First-principles data

YRuSi₃ (I4mm)
functional: r²SCAN
single-crystal elastic constant C11: 185 GPa
single-crystal elastic constant C12: 93.8 GPa
single-crystal elastic constant C13: 96.3 GPa
single-crystal elastic constant C33: 229 GPa
single-crystal elastic constant C44: 63.6 GPa
single-crystal elastic constant C66: 60.4 GPa

CsTmO₂ (R3̄m)
functional: r2SCAN shifted to the HSE06 gap
refractive index n (λ → ∞): 1.91
high-frequency dielectric constant: 3.64
n(589 nm): 1.94
optical birefringence (λ → ∞): 0.046
Δn(589 nm): 0.045
constringence: 40

RhPd₂In₆ (P3̄m1)
functional: r²SCAN
DOS at EF: 0.42 per eV per atom

NaCrVSe₄ (Pm)
functional: r²SCAN
modulus of the chromium nuclear quadrupole coupling e²Qq/h: 2.53 MHz
highest NQR transition frequency for Cr: 1.36 MHz
Vzz(V): 3.86 ×10²¹ V/m²
ηQ(V): 0.36
modulus of the vanadium nuclear quadrupole coupling e²Qq/h: 4.85 MHz
highest NQR transition frequency for V: 1.02 MHz

WNiIr2 (Pmmm), 193Ir Mössbauer spectrum
functional: r²SCAN
Ir IS vs. Ir metal: 0.78 mm/s

NbNi₁₅Si₄ (P4/mmm)
functional: r²SCAN
electron occupation of the 4d subshell per niobium atom: 4.4
mean energy of the filled niobium 4d states measured from the Fermi level: -3.98 eV
electron occupation of the 3d subshell per nickel atom: 8.9
mean energy of the filled nickel 3d states measured from the Fermi level: -2.37 eV
electron occupation of the 3p subshell per silicon atom: 3.0
mean energy of the filled silicon 3p states measured from the Fermi level: -5.22 eV

La₂CoPN (P2₁/m)
functional: r²SCAN
volume: 20 Å3/atom

Ba₉Sc₂Si₆O₂₄ (R3̄)
functional: r²SCAN
average Bader volume of Ba: 23.4 Å3
average Bader volume of Sc: 8.3 Å3
average Bader volume of Si: 2.8 Å3
average Bader volume of O: 15.6 Å3

Hf₂As₂TeS (Imm2)
functional: r²SCAN
Fermi-level DOS projected onto Hf 5d orbitals (per eV per Hf atom): 0.11
Fermi-level DOS projected onto As 4s orbitals (per eV per As atom): 0.001
Fermi-level DOS projected onto As 4p orbitals (per eV per As atom): 0.074
Fermi-level DOS projected onto Te 5s orbitals (per eV per Te atom): 0.001
Fermi-level DOS projected onto Te 5p orbitals (per eV per Te atom): 0.067
Fermi-level DOS projected onto S 3p orbitals (per eV per S atom): 0.043

MgTi2Ni2 (P4/mbm)
functional: r²SCAN
450 nm reflectance: 53 %
550 nm reflectance: 57 %
633 nm reflectance: 55 %
650 nm reflectance: 54 %

Pd3In7 (Im-3m)
functional: r²SCAN
Fermi-level DOS projected onto Pd 4d orbitals (per eV per Pd atom): 0.067
Fermi-level DOS projected onto In 5s orbitals (per eV per In atom): 0.043
Fermi-level DOS projected onto In 5p orbitals (per eV per In atom): 0.16

Sr₂Pd₄InSb₃ (P4̄m2)
functional: r²SCAN
450 nm reflectance: 22 %
550 nm reflectance: 58 %
633 nm reflectance: 59 %
650 nm reflectance: 59 %

LaZn₃In (Cmme)
functional: r²SCAN
modulus of the indium nuclear quadrupole coupling e²Qq/h: 197 MHz
highest NQR transition frequency for In: 32.5 MHz

C₂₂H₂₈CoN₂O₁₀ (P1̄)
functional: r2SCAN+rVV10
bulk modulus: 14 GPa

rubidium hexafluorocobaltate(III) (Rb₃CoF₆) (C2/m)
functional: r2SCAN+U
bandgap pressure coefficient αP: 2.0 meV/GPa
calculated band gap volume deformation potential: -0.07 eV
calculated volume deformation potential of the minimum direct band gap: -0.07 eV
d(log moment)/d(log volume): 0.01
bulk modulus of elasticity: 37.4 GPa

Ba₂CuTeS₅ (Cmc2₁)
functional: r2SCAN+rVV10
hole effective mass along [100]: 0.36 m_e
effective mass of holes in the c direction: 1.5 m_e
hole eff. mass (b direction): 32 m_e

Yb(OH)2Cl (Pnma)
functional: r2SCAN+rVV10
mass per unit volume: 5.95 g/cm3

Rh3Sn2Ge (Cmcm)
functional: r²SCAN
G: 50.8 GPa
Young's modulus: 138 GPa
Poisson's coefficient ν: 0.35
mass per unit volume: 9.67 g/cm3
bulk modulus of elasticity: 157 GPa
elastic anisotropy index Aᵁ: 3.0

VCoNi₆ (Amm2)
functional: r²SCAN
DOS at EF: 0.88 per eV per atom

NiPd3P2 (Ibam)
functional: r²SCAN
average Bader volume of Ni: 9.8 Å3
average Bader volume of Pd: 15.7 Å3
average Bader volume of P: 13.7 Å3

Pb₂PtCl₆ (P2₁/c)
functional: r2SCAN+rVV10
normalized first moment of the occupied Cl 3p projected density of states about the VBM: -2.92 eV

Ag₅Au₂Zn (Pbam)
functional: r²SCAN
ε″ (interband, 0.5 eV): 65
ε″ (interband, 0.75 eV): 33
ε″ (interband, 1 eV): 13
ε″ (interband, 1.25 eV): 6.7
ε″ (interband, 1.5 eV): 4.3
ε″ (interband, 2 eV): 2.3

Sc₃NiIr (Pmmn)
functional: r²SCAN
formation energy: -0.6 eV per atom

Cs2Tl3NpO6 (C2/m)
functional: HSE06
calculated band gap Eg: 2.4 eV